Computed values

* CsYCdSe3 [Cmcm], neutral point defect V_Se, selenium-rich environment: r2SCAN+rVV10 formation energy 2.83 eV
* Fr3As2Cl9 [Pnma]: r2SCAN+rVV10 lowest optical vibration at Γ 22 cm⁻¹, highest vibration at Γ, with the longitudinal shift 323 cm⁻¹